DFT results

α-cristobalite SiO2(101) surface with 4.9 single silanol groups per nm², band of the bend of SiH bonded to two N and O (the higher in wavenumber of 2 such; one mode per cell) at the reacting site after the step Hf-O-H* + SiH(NMe2)3 → Hf-O-SiH(NMe2)2* + HNMe2 (earlier: HfCl4 binds at O-H and loses Cl as HCl, then H2O replaces the grafted group's Cl with OH, releasing HCl (three times)), 1.6 nm² cell by PBEsol (remark: not checked against measurements; the product may have lower forms) => infrared intensity (per cell, field normal to the surface) 6.2 km/mol